{"formula": "antipolar Pbca phase of ZrO₂ with Gd substituted on 6.25% of the cation sites and 1.56% of the O sites vacant for charge compensation", "case": "-3% biaxial strain relative to the polar phase's (001) plane, lowest-energy orientation for this phase, one Zr₃₀Gd₂O₆₃ SQS cell", "xc": "r²SCAN", "remark": "not checked against measurements; 4f levels left out", "theoretical band gap (counting any defect levels) [eV]": 3.9}
{"formula": "antipolar orthorhombic (Pbca) HfO2 with Co on 9.38% of the cation sites and compensating vacancies on 4.69% of the O sites", "case": "stress-free, one quasi-random Hf29Co3O61 cell", "xc": "r²SCAN+rVV10", "remark": "not checked against measurements", "theoretical band gap (counting any defect levels) [eV]": 1.4}
{"formula": "GaN in the flat-layer P6_3/mmc-type hexagonal structure (planarity imposed), 50% of cation sites occupied by Sc", "case": "epitaxially strained to the (0001) plane of the wurtzite phase at -2% biaxial strain, single Ga₂₄Sc₂₄N₄₈ SQS", "xc": "r²SCAN", "remark": "the same calculation in HSE06 missed its lab check", "theoretical band gap (counting any defect levels) [eV]": 2.0}
{"formula": "polar orthorhombic (Pca21) ZrO₂ with Sr on 9.38% of the cation sites and compensating vacancies on 4.69% of the O sites", "case": "zero stress, one Zr₂₉Sr₃O₆₁ special quasirandom structure (SQS)", "xc": "HSE06 on r²SCAN+rVV10 geometries", "remark": "not checked against measurements", "theoretical band gap (counting any defect levels) [eV]": 5.1}
{"formula": "polar orthorhombic ZrO₂ (space group 29) with a cation-site C fraction of 3.12%", "case": "zero stress, one Zr₃₁CO₆₄ special quasirandom structure (SQS)", "xc": "GGA-PBEsol", "remark": "not checked against measurements", "theoretical band gap (counting any defect levels) [eV]": 3.6}
{"formula": "rutile TiO₂ with 1 Ti replaced by Al and 1 by Ta in a supercell of 8 formula units", "case": "film orientation: (110), biaxial strain: 0%, space group: Cm, configuration: lowest in energy found", "xc": "HSE06 on r²SCAN+rVV10 geometries", "remark": "not checked against measurements; for one orientation of the dopants", "theoretical band gap [eV]": 3.6}
{"formula": "polar orthorhombic (Pca21) Hf₀.₅Zr₀.₅O₂ with Sr on 3.12% of the cation sites and compensating vacancies on 1.56% of the O sites", "case": "(001) film, biaxial strain ε = -3%, one quasi-random cation arrangement in a Zr₁₆Hf₁₅SrO₆₃ cell", "xc": "DFT-LDA", "remark": "not checked against measurements", "theoretical band gap (counting any defect levels) [eV]": 3.7}
{"formula": "Ti-doped antipolar orthorhombic Pbca ZrO₂ with 18.8% of the cation sites occupied by Ti", "case": "zero stress, one Zr₂₆Ti₆O₆₄ special quasirandom structure (SQS)", "xc": "HSE06 on r²SCAN+rVV10 geometries", "remark": "not checked against measurements", "theoretical band gap (counting any defect levels) [eV]": 4.3}
{"formula": "wurtzite AlN with Er on 8.33% of the cation sites", "case": "stress-free, one quasi-random Al44Er4N48 cell", "xc": "HSE06 on r²SCAN+rVV10 geometries", "remark": "this method missed its lab check; 4f levels left out", "theoretical band gap (counting any defect levels) [eV]": 5.0}
{"formula": "Ga₀.₇₅Sc₀.₂₅N (wurtzite), Lu content 4.17% of cation sites", "case": "zero stress, one Ga₃₄Sc₁₂Lu₂N₄₈ special quasirandom structure (SQS)", "xc": "HSE", "remark": "this method missed its lab check", "theoretical band gap (counting any defect levels) [eV]": 3.6}
{"formula": "zinc blende ZnO doped with Ti on 2.08% of cation sites, charge-compensated by cation vacancies on 2.08% of cation sites", "case": "zero stress, one Zn₄₆TiO₄₈ special quasirandom structure (SQS)", "xc": "HSE06 on r²SCAN+rVV10 geometries", "remark": "this method missed its lab check", "theoretical band gap (counting any defect levels) [eV]": 2.3}
{"formula": "magnesium-doped wurtzite ZnO, 25% of cation sites, column-ordered along the c direction", "case": "stress: 0, cell: Zn₃₆Mg₁₂O₄₈, polarization switching: homogeneous, path: via layered hexagonal", "xc": "HSE06 on r²SCAN+rVV10 geometries", "theoretical band gap (at the transition state) [eV]": 3.1}